formula  symmetry  theory  remark  highest zone-center phonon frequency [cm-1]
LiBaAlF6  P312  GGA-PBEsol  without LO-TO splitting  579